- one Rh atom on free-standing monolayer 1H-MoTe2 with one Mo vacancy: r²SCAN+rVV10 (remark: this method missed its lab check) adsorption energy at the most stable site, relative to the isolated atom (positive = bound) 8.44 eV, penetration transition-state energy vs. free atom -4.13 eV, ΔE at the most stable site vs. bulk Rh -2.65 eV, transition-state energy for passing through the sheet, relative to bulk Rh 1.65 eV, energy at the most stable site relative to an adatom on the pristine sheet -5.37 eV, transition-state energy of through-layer migration, adatom on the pristine layer as reference -1.06 eV
- alpha-quartz SiO2 in P3221, vacancy of Si next to interstitial H, charge +1, spin 1, about C1 symmetry, nucleus: O with 1 O at 1.21 Å, part of the defect, 1.21 Å from the atom with the most spin: DD-PBE0 on HSE06 geometries ¹⁷O A_iso -50.9 MHz, uniaxial hyperfine constant b of the oxygen-17 nucleus (A∥ = a + 2b) 46.0 MHz, ¹⁷O quadrupole coupling constant -8.73 MHz, net spin within the atom's Voronoi cell 0.960 electrons
- RuSi (ruthenium monosilicide) in Pm-3m, isolated 0.76 nm thick (111) slab, 9 atomic layers, both faces Si-terminated: PBEsol on rescaled r²SCAN geometries (remark: this method missed its lab check on elements' work functions) WF 5.11 eV
- gaseous TaMe2, name: dimethyltantalum: ωB97M-V//ωB97X-D3(BJ) ground-state spin multiplicity (2S + 1) 2
- clean molybdenum (110) surface, reaction MoO2Cl2 → MoO2Cl* + Cl* at a full inhibitor layer of butanal (bound by butanal → C4H7O* + ½ H2; 5.9 per nm²), 1.54 nm² cell, gas at 10 Pa: transition-state theory on optB88-vdW//r²SCAN+rVV10 (remark: not checked against measurements; from a constrained structure, not a true saddle; the adsorbed precursor is ionized, so this holds only at about one per cell; the inhibitors move aside, over an unknown barrier; with estimated vibrations) log10 of the rate constant from the adsorbed state in s⁻¹ at 400 °C -2.7
- N vacancy near the interface of a Si3N4 layer on the polar faces of GaN, 5.3 Å into the amorphous Si3N4 from interface 2, the N face, (000-1), of GaN against Si3N4, at a site bonded to 3 Si: HSE (remark: one site in one model; includes a wider rearrangement of the stack; the defect moves or rebonds away from this site; this method missed its lab check) trap energy ET − EV for the +1/0 transition, with respect to the GaN valence band 2.15 eV, depth of the (+1/0) level below the GaN conduction band minimum 1.06 eV, +1/0 CTL referenced to the VBM of amorphous Si3N4 1.71 eV, E_CBM(a-Si3N4) − ε(+1/0) 2.73 eV
- interstitial H in amorphous InGaZnO4 (cooled at 270 K/ps), mean over sites: HISS + transition-state theory with r²SCAN prefactors (remark: a learned potential made the glass; not checked against measurements) log₁₀ Γ (Γ in s⁻¹), minimum-barrier O-to-O proton hop, charge +1, T = 100 °C 4.5, log₁₀ Γ (Γ in s⁻¹), minimum-barrier O-to-O proton hop, charge +1, T = 250 °C 6.9, log₁₀ Γ (Γ in s⁻¹), minimum-barrier O-to-O proton hop, charge +1, T = 400 °C 8.3
- Mo at the (10-11)[1-210] symmetric tilt grain boundary in hcp Ru, one solute atom per 0.66 nm²: r²SCAN (remark: not checked against measurements) surface binding energy of the solute relative to a substitutional site in bulk Ru, negative for binding, at the most stable site on either fracture surface -0.29 eV
- the gas-phase reaction B(OEt)3 + NH3 → B(NH2)(OEt)2 + EtOH: transition-state theory on ωB97M(2)//PBE0-D3(BJ) (remark: not checked against measurements; the barrier from the reactants' complex may be much higher) log10 of the rate per molecule in s⁻¹ at a co-reactant partial pressure of 100 Pa and 200 °C -9.6, log10 of the rate per molecule in s⁻¹ at a co-reactant partial pressure of 100 Pa and 300 °C -7.5, log10 of the rate per molecule in s⁻¹ at a co-reactant partial pressure of 100 Pa and 400 °C -6.0
- SiCl2I(ads) → SiCl2(ads) + I(ads) on NiSi(111) with mixed Ni/Si termination: harmonic transition-state theory on optB88-vdW//rev-vdW-DF2 (remark: the same calculation in rev-vdW-DF2 missed its lab check on barriers) log10 k_fwd (s⁻¹) at 200 °C 11.9, log10 k_fwd (s⁻¹) at 300 °C 12.1, log10 k_fwd (s⁻¹) at 400 °C 12.2, log10 kb (s⁻¹ per site, unit coverages) at 300 °C 6.4
- Cl/Ge(110), reaction GeH4(g) + Cl* → GeH3* + HCl(g) (exchange with a surface group; the two bonds swap partners) at a surface Ge atom, 1.36 nm² cell: r²SCAN+rVV10 (remark: includes the strain of a crowded layer) new Ge-Ge bond length in the product 2.47 angstrom
- L12 Al3Lu(111) roughened by a half-monolayer strip of its own atoms between two straight steps, steps about 15.3 Å apart, 180 Å² surface cell: r²SCAN + Boltzmann transport (remark: this method missed its lab check on pure metals) complement of the specularity parameter, 1 - p (0 for specular scattering) 0.670, excess resistivity × film thickness per surface, thick-film limit, mean over current directions 14.72 μΩ cm nm, Δρ·d per surface (thick-film limit, current along [10-1], parallel to the steps) 11.79 μΩ cm nm, Δρ⊥·t per surface in the large-thickness limit (current across the steps, along [1-21]) 17.62 μΩ cm nm
- TiB (titanium monoboride) in Pnma: optB88-vdW//rev-vdW-DF2 (remark: not checked against measurements) ΔHf(298 K), harmonic approximation -0.838 eV/atom
- the gas-phase dissociative electron attachment e⁻ + WO(OH)2 → W(OH)2 + O⁻: B2GP-PLYP-D3(BJ)//ωB97X-D3(BJ) (remark: not checked against measurements; a ground state's spin is unsure) reaction threshold energy from thermochemistry at 0 K 6.33 eV
- attack of aqueous HF that severs the Zn–O bond of Zn(OH)(H2O)2–OIn(OH)2(H2O) (a molecular model of indium, gallium, zinc or tin oxides such as IGZO or ITO), 3 further explicit waters, etchant at 1 mol/L, a path on which the metal first binds the new group: ωB97M-V/C-PCM//B3LYP-D4 (remark: this method missed its lab check; includes the metal's uptake of water; the metal may hold too few waters; forms with a further bridge, which can be much lower, were left out) G_rel of the reactant complex (RC) at 25 °C, with the infinitely separated reactants set to zero -21.9 kJ mol⁻¹, G(TS1) − G(separated reactants) for Zn–F formation at 25 °C -14.7 kJ mol⁻¹, G_rel of the intermediate after coordination of a new non-water ligand to the metal and before bond cleavage (25 °C, reference: separated reactants) -50.1 kJ mol⁻¹, ΔG(isolated reactants → transition state 2) for cleavage of the Zn–O bond at 25 °C -8.0 kJ mol⁻¹, free energy of the product complex with respect to the isolated reactants at 25 °C -19.6 kJ mol⁻¹
- tetragonal P42/nmc ZrO2 with Y and Ta substituting 3.12% and 3.12% of the cations, respectively, stress-free, one quasi-random Zr30YTaO64 cell: r²SCAN+rVV10 ρ 6.212 g/cc, effective polar phonon wavenumber 192 cm⁻¹